formula & system & theory & remark & areal Bader charge density of the C [e/nm²] \\
\hline
Cu/C/Cu sandwich with fcc (001) leads and an C coverage of 7 atoms/nm² & stacking from bottom to top, close-packed rows parallel & r²SCAN & an idealized interface & -3.6 \\
bcc Mo(110) / 7.5 C atoms per nm² / CsCl-type NiAl(110) junction & from bottom to top, interface supercell of 9:6 surface cells, strain no more than 2.5%, close-packed rows 16° off those of the crystal before & r²SCAN & an idealized interface & -11.5 \\
interface between two L1_2-Al$_{3}$Sc(111) slabs with 8.1 interfacial C atoms per nm² & lower layer first, close-packed directions parallel, aligned electrodes & r²SCAN & an idealized interface; a lower structure may exist & -25.1 \\
bcc-Mo(110)/fcc-Cu(111) interface at an interfacial C coverage of 7.8 atoms nm⁻² & from bottom to top, interface supercell of 11:14 surface cells, strain no more than 1.7%, close-packed rows 4° off those of the crystal before & r²SCAN & an idealized interface; a lower structure may exist & -11.4 \\
bcc-W(001)/C/bcc-W(001) with an interfacial C areal density of 8.3 nm⁻² & stacking from bottom to top, close-packed rows parallel & r²SCAN & an idealized interface & -14.0 \\
the bcc W(110) / 7 C atoms per nm² / fcc Cu(111) junction & listed from the bottom up, matched at 14:18 surface cells, strained by up to 1.3%, each crystal's close-packed rows turned from the last one's by 6° & r²SCAN & an idealized interface; a lower structure may exist & -9.9 \\
Ir/C/Ir sandwich with fcc (001) leads and an C coverage of 6.8 atoms/nm² & stacking from bottom to top, close-packed rows parallel & r²SCAN & an idealized interface & -1.9 \\